Calculated properties

- amorphous InGaZnO4 of low density (5.24 g/cm³), Zn atom (bonded to 4 O; 3.88 Å from the defect) at interstitial H (charge -1; as a hydroxyl; nearest metals In at 2.5 Å, In at 2.7 Å, Zn at 2.8 Å, In at 2.8 Å and In at 3.1 Å): r2SCAN meta-GGA (remark: not checked against measurements; a learned potential made the glass; metals trap two of the electrons, and in HSE06 such forms are almost never as stable as charge +1; includes a lasting rearrangement of the glass; without the cell's charged background, about 0.2 eV higher per unit of positive charge; with the core hole its sign may differ) ΔE_B(Zn 1s, initial state) with respect to the pristine-film Zn average 0.47 eV, defect-induced initial-state shift in the Zn 1s binding energy of the same atom -0.04 eV